Simulation summary

PET-OMat-S (machine-learned potential) predicts that trigonal RuAg₃Co₂ [P3m1] has a shear modulus (Hill average) of 45.47 GPa, a Young's modulus (Hill average) of 122.8 GPa, an elastic constant C11 of 246.9 GPa, an elastic constant C12 of 115.9 GPa, an elastic constant C13 of 78.64 GPa and an elastic constant C33 of 200.9 GPa.
MACE-MPA-0 (machine-learned potential) gives Sc6C [P-31m] a shear modulus (Hill average) of 24.49 GPa, a Young's modulus (Hill average) of 62.52 GPa, an elastic constant C11 of 90.60 GPa, an elastic constant C12 of 27.99 GPa, an elastic constant C13 of 22.08 GPa and an elastic constant C33 of 93.74 GPa.
SevenNet-0 (machine-learned potential) predicts that monoclinic Ir₃Ag₄Cu [P2/m] has a shear modulus (Hill average) of 30.98 GPa, a Young's modulus (Hill average) of 87.28 GPa, a Poisson's ratio (Hill average) of 0.409, a longitudinal speed of sound in a polycrystal of 3.792 km/s, a transverse speed of sound in a polycrystal of 1.491 km/s and an elastic Debye temperature of 199.8 K.
PBEsol gives cubic Ir₂HgGa [Fm3̄m] (remark: doubtful) a shear modulus (Hill average) of 23.25 GPa, a Young's modulus (Hill average) of 67.44 GPa, a Poisson's ratio (Hill average) of 0.450, a longitudinal speed of sound in a polycrystal of 3.813 km/s, a transverse speed of sound in a polycrystal of 1.147 km/s and an elastic Debye temperature of 156.5 K.
SevenNet-l3i5 (machine-learned potential) predicts that orthorhombic TiAg₅ [Cmmm] has a shear modulus (Hill average) of 27.47 GPa, a Young's modulus (Hill average) of 75.52 GPa, a Poisson's ratio (Hill average) of 0.374, a longitudinal speed of sound in a polycrystal of 3.877 km/s, a transverse speed of sound in a polycrystal of 1.737 km/s and an elastic Debye temperature of 223.2 K.
SevenNet-l3i5 (machine-learned potential) predicts that tetragonal Fe₂CuCo₂NiGa₂ [P4̄m2] has a shear modulus (Hill average) of 50.28 GPa, a Young's modulus (Hill average) of 137.5 GPa, an elastic constant C11 of 221.2 GPa, an elastic constant C12 of 125.2 GPa, an elastic constant C13 of 166.9 GPa and an elastic constant C33 of 198.8 GPa.
MACE-MPA-0 (machine-learned potential) predicts that tetragonal Ba₄PbO₅ [I4/m] has a shear modulus (Hill average) of 34.09 GPa, a Young's modulus (Hill average) of 87.81 GPa, an elastic constant C11 of 119.5 GPa, an elastic constant C12 of 45.97 GPa, an elastic constant C13 of 43.42 GPa and an elastic constant C33 of 117.0 GPa.
PET-MAD-S 1.6 (machine-learned potential) predicts that rhombohedral LiAg₂SbCl₆ [R3] has a shear modulus (Hill average) of 7.33 GPa, a Young's modulus (Hill average) of 20.33 GPa, an elastic constant C11 of 40.50 GPa, an elastic constant C12 of 25.65 GPa, an elastic constant C13 of 25.48 GPa and an elastic constant C33 of 35.64 GPa.
MACE-MPA-0 (machine-learned potential) predicts that hexagonal Sr₃Sb₂P [P6̄2m] has a shear modulus (Hill average) of 20.42 GPa, a Young's modulus (Hill average) of 50.98 GPa, an elastic constant C11 of 58.26 GPa, an elastic constant C12 of 23.01 GPa, an elastic constant C13 of 18.80 GPa and an elastic constant C33 of 66.09 GPa.
PBEsol gives hexagonal Co₄NiCu [P6̄] a shear modulus (Hill average) of 98.37 GPa, a Young's modulus (Hill average) of 257.7 GPa, an elastic constant C11 of 369.5 GPa, an elastic constant C12 of 185.5 GPa, an elastic constant C13 of 126.0 GPa and an elastic constant C33 of 421.1 GPa.
rev-vdW-DF2 gives La2SiBr2 [P-3m1] a shear modulus (Hill average) of 14.50 GPa, a Young's modulus (Hill average) of 36.65 GPa, an elastic constant C11 of 63.72 GPa, an elastic constant C12 of 21.81 GPa and an elastic constant C13 of 15.16 GPa.
r2SCAN gives trigonal In₂Al₄As₃Sb₃ [P3m1] a shear modulus (Hill average) of 32.40 GPa, a Young's modulus (Hill average) of 82.04 GPa, an elastic constant C11 of 106.2 GPa, an elastic constant C12 of 35.83 GPa and an elastic constant C13 of 31.04 GPa.
MACE-MPA-0 (machine-learned potential) predicts that Cu3VSe2Te2 [R3m] has a shear modulus (Hill average) of 19.27 GPa, a Young's modulus (Hill average) of 46.98 GPa, a highest zone-centre vibration of the computed cell of 321.3 cm⁻¹, an energy relative to the Cmm2 order of 4.672 meV/atom, a Poisson's ratio (Hill average) of 0.219 and a longitudinal speed of sound in a polycrystal of 3.110 km/s.
BEEF-vdW gives Cu7Ag [Fm-3m] (on the lattice of Pd7Ag) (remark: doubtful) a shear modulus (Hill average) of 23.12 GPa, a Young's modulus (Hill average) of 56.08 GPa, an elastic constant C44 of 31.18 GPa, a Poisson's ratio (Hill average) of 0.213, a longitudinal speed of sound in a polycrystal of 2.979 km/s and a transverse speed of sound in a polycrystal of 1.800 km/s.
SevenNet-l3i5 (machine-learned potential) predicts that tetragonal ScFe₂CoC [P4/mmm] (remark: doubtful: the cell is unstable against strain in DFT) has a shear modulus (Hill average) of 66.32 GPa, a Young's modulus (Hill average) of 181.0 GPa, an elastic constant C11 of 347.0 GPa, an elastic constant C12 of 161.2 GPa, an elastic constant C13 of 147.3 GPa and an elastic constant C33 of 403.3 GPa.
PET-OMat-S (machine-learned potential) predicts that tetragonal Ti₅Mn₃ [P4/mmm] has a shear modulus (Hill average) of 35.25 GPa, a Young's modulus (Hill average) of 97.34 GPa, an elastic constant C11 of 261.7 GPa, an elastic constant C12 of 85.05 GPa, an elastic constant C13 of 85.21 GPa and an elastic constant C33 of 198.7 GPa.